Calculated properties

According to PBEsol on HSE06 geometries, an Al–Ti defect pair (Al$_\text{Zr}$–Ti$_\text{Hf}$) in ordered Hf$_{0.5}$Zr$_{0.5}$O$_{2}$ (Pc) (polar orthorhombic phase, Hf and Zr in alternate (001) planes, charge 0, spin 1/2, about C1 symmetry, nucleus: Zr with 7 O at 2.03 to 2.46 Å, 2.46 Å from the atom with the most spin) (remark: a lower, rearranged state exists) has a C$_{Q}$(⁹¹Zr) of -31.8 MHz and a Voronoi spin population of the atom of -0.007 electrons.